Simulation summary

Q: What does r2SCAN give for Na3SiH7 (space group P4/mbm)?
A: The cell volume per atom is 10.2 Å^3/atom.

Q: What does HSE06 give for GdSiO (space group C2/m)?
A: The largest single-site spin moment (m$_{max}$) is 6.858 Bohr magnetons.

Q: What does PBEsol give for Ru$_{6}$Mo (space group C2/m) (biaxially strained by -1.6% in the (001) plane)?
A: The cell volume per atom is 13.4 Å^3/atom.

Q: What does MACE-MPA-0 (machine-learned potential) give for InYOSe$_{2}$ (space group P4/nmm)?
A: The cell volume per atom is 22.0 Å^3/atom.